Simulation summary

tetragonal BeHgSn2As4 in #82 was studied in r2SCAN meta-GGA, where its ΔH_f equals -0.13 eV/atom.
trigonal TiCr2SiC4 in #156 was studied in MACE-MPA-0 (machine-learned potential), where its ΔH_f equals 0.14 eV/atom.
Within r2SCAN meta-GGA, rhombohedral Ag2SnGeBr6 in #146 is found to have a ΔH_f of -0.70 eV/atom.
cubic VPd3Se4 in #215 was studied in mBEEF, where its ΔH_f equals -0.48 eV/atom.
Within rMS-RPBEl, tetragonal Sc3Cu2Zn in #123 is found to have a ΔH_f of -0.32 eV/atom.
Within GGA-PBEsol, hexagonal Ti4In3 in #191 is found to have a ΔH_f of -0.06 eV/atom.
Within MACE-MPA-0 (machine-learned potential), moganite (silica) is found to have a ΔH_f of -2.97 eV/atom. When SiO2 (alpha, P3121) is measured, the formation enthalpy is -910.94 kJ/mol, or -3.1471 eV/atom (298 K).
monoclinic InAlSe2 in #12 was studied in HSE06 hybrid DFT, where its ΔH_f equals -0.76 eV/atom.
Within SevenNet-0 (machine-learned potential), Au2NiAg3In2 in C222 is found to have a ΔH_f of -0.07 eV/atom.
cubic HfIrAl in #216 was studied in DFT-LDA, where its ΔH_f equals -0.67 eV/atom.
monoclinic Li5TlO4 in #10 was studied in TPSS, where its ΔH_f equals -1.59 eV/atom.
tetragonal CdHgS2 in #122 was studied in TPSS (remark: doubtful: it includes the strain energy of another functional's geometry), where its ΔH_f equals -0.35 eV/atom.
cubic Nb4Rh4Bi3Sb in #215 was studied in GGA-PBEsol, where its ΔH_f equals -0.12 eV/atom.
Within GGA-PBEsol, trigonal In2GaN3 in #156 (remark: doubtful: two programs disagree under PBEsol) is found to have a ΔH_f of -0.12 eV/atom.
Within r2SCAN meta-GGA, Fe8Co2GaSn in I4/mmm is found to have a ΔH_f of 0.02 eV/atom.
tetragonal NbMoRhAl in #99 was studied in WC (remark: doubtful: it includes the strain energy of another functional's geometry), where its ΔH_f equals -0.35 eV/atom.
ZrTi3P2Se4 in Pm was studied in DFT-LDA (remark: doubtful: it includes the strain energy of another functional's geometry), where its ΔH_f equals -1.23 eV/atom.
Within PET-OMAD-S (machine-learned potential), orthorhombic InAlPSb in #25 is found to have a ΔH_f of -0.20 eV/atom.
hexagonal TiRhAl in #194 was studied in RPA@r2SCAN, where its ΔH_f equals -0.77 eV/atom.
SrCa3Ag6Ga2 in R3m was studied in r2SCAN+SOC, where its ΔH_f equals -0.30 eV/atom.
Na2HgSiS4 in I-42m was studied in HSE06 hybrid DFT, where its ΔH_f equals -0.87 eV/atom.
rhombohedral Na2PbSnCl6 in #146 was studied in HSE06 hybrid DFT, where its ΔH_f equals -1.46 eV/atom.
Within SevenNet-l3i5 (machine-learned potential), CaAuAs in P63mc is found to have a ΔH_f of -0.88 eV/atom.
tetragonal AgSb2Sn in #99 was studied in r2SCAN-L, where its ΔH_f equals 0.29 eV/atom.